Computed values

V2Ba3O7 (I4/mmm)
functional: r2SCAN meta-GGA
ρ_calc: 6.29 g/cm³
energy relative to competing phases: 56 meV atom⁻¹
E_coh per atom: 5.90 eV per atom
DOS(EF): 0.23 per eV per atom

AlInCuTe4 (P1)
functional: r²SCAN+rVV10
ρ_calc: 5.51 g/cm³
energy relative to competing phases: 48 meV atom⁻¹
E_coh per atom: 3.27 eV per atom

MnScB3C (Pbam)
functional: r2SCAN meta-GGA
ρ_calc: 4.73 g/cm³
energy relative to competing phases: 103 meV atom⁻¹
E_coh per atom: 6.09 eV per atom
DOS(EF): 0.24 per eV per atom

AuSb4P5 (P2)
functional: r²SCAN+rVV10
ρ_calc: 5.56 g/cm³
energy relative to competing phases: 47 meV atom⁻¹
E_coh per atom: 3.26 eV per atom
DOS(EF): 0.08 per eV per atom